Simulation summary

With hybrid DFT (HSE06), we obtain for a neutral Sr vacancy in K2SrCr2O8 in R-3m (52-atom cell) a total spin moment m$_{s}$ of the cell of 2 μ_B and a largest atomic spin magnetic moment of 0.176 μ_B.